Simulation summary

At the r2SCAN meta-GGA level, luzonite Cu₃AsS₄ shows an a of 5.259 angstrom and a c-axis length of 10.48 angstrom. Measurements on Cu3AsS4 (I-42m) find a = 5.29, c = 10.465 Å (luzonite, synthetic).
At the HSE06 hybrid DFT level, an Ir₃Mn(111) slab (space group Pm3̄m) (film thickness 8.7 Å) shows a magnetization M of 0.88 μB per atom.
At the SOGGA level, a SnPb₄SeTe₄(112̄0) slab (space group R3̄m) (film thickness 4.5 Å) shows an ionization energy of 4.63 eV.
According to DFT (PBEsol), an AlVO₃(010) slab (space group P2₁/m) (film thickness 12.2 Å) (remark: not the ground state; doubtful: the cell isn't fully relaxed) has a specific surface energy of 1.27 J m⁻².
According to HSE12, a CuYO₃(100) slab (space group Pnma) (film thickness 9.3 Å) has a calculated E_g^dir of 2.268 eV.
At the rev-vdW-DF2 level, Hf₅SSe₉ (space group Cm) (remark: doubtful) shows an electron effective mass m* of 0.44 m₀.
According to DFT-LDA, ScSbSe₃ (space group R3m) (remark: without LO-TO splitting) has a highest Γ-point phonon frequency of 273 cm-1.
According to r2SCAN meta-GGA, a Bi_Cd center in CdCaK₂Sb₂ (space group P4̄m2) (1 in every 4 substituted) has an a of 5.049 angstrom, a c-axis length of 8.430 angstrom, a mean distance between the dopant and its 4 nearest neighbours of 3.261 angstrom and a relative variation of the volume per atom of 3.000 %.
According to DFT-LDA, WSSe (space group Pm) has a hole eff. mass (directional harmonic avg.) of 0.768 m₀.
At the r2SCAN meta-GGA level, a Nb_Si⁰ center in Ni₂NbSi₂ (space group I4/mmm) (calculated in a cell of 25 atoms) shows an average outward displacement of the defect's nearest neighbors of 0.126 angstrom and a largest displacement of a host atom of 0.149 angstrom.
According to DFT-LDA, a MoZnN₂(112̄0) slab (space group P6₃/mmc) (film thickness 4.3 Å) (remark: doubtful: it includes the strain energy of another functional's geometry) has a specific surface energy of 2.95 J m⁻².
At the GW (G0W0 from r2SCAN) level, a V₂ZrCaO₈(100) slab (space group I4̄m2) (film thickness 7.0 Å) shows a calculated E_g^dir of 5.690 eV.
At the MS-B86bl level, a Hᵢ⁰ center in AgSrO₂ (space group P4/mmm) (32-site supercell, all Δμ = 0 relative to the elemental phases) (remark: doubtful: it includes the strain energy of another functional's geometry) shows a formation enthalpy of -0.20 eV.
At the mTASK level, ZrRb₂Cl₄Br₂ (space group I4/m) (remark: doubtful) shows an electron effective mass m* of 3.46 m₀.
According to HSE06 hybrid DFT, a ZnMgTe₂(100) slab (space group Pnma) (film thickness 11.2 Å) has a calculated band gap of 2.12 eV.
According to r2SCAN+D3(BJ)-ATM, a Sn₂Pd₄YMg(112̄0) slab (space group R3̄m) (film thickness 9.2 Å) (remark: doubtful: it includes the strain energy of another functional's geometry) has a specific surface energy of 1.22 J m⁻².